{"compound": "HfSSe", "system": "sheet", "method": "r2SCAN", "electron affinity [eV]": 4.96}
{"compound": "hexagonal RhIn2", "space_group": "#189", "method": "PBEsol", "bulk modulus [GPa]": 115}